Calculated properties

- Ag4SbSe4 (space group C2/m): r2SCAN (remark: doubtful: it includes the strain energy of another functional's geometry) formation energy -0.10 eV/atom